Simulation summary

Formula  Symmetry  Theory  Voigt–Reuss–Hill shear modulus [GPa]  Young's modulus (Voigt–Reuss–Hill average) [GPa]  Highest Γ-point phonon frequency of the simulation cell [1/cm]  Energy of mixing ΔE_mix (reference states: NbVN2 and TaVN2, both in space group P3m1) [meV atom⁻¹]
trigonal TaNb2V3N6  P31m, trigonal  PET-MAD-S 1.6 (machine-learned potential)  43.44  122.7  632.7  -3.364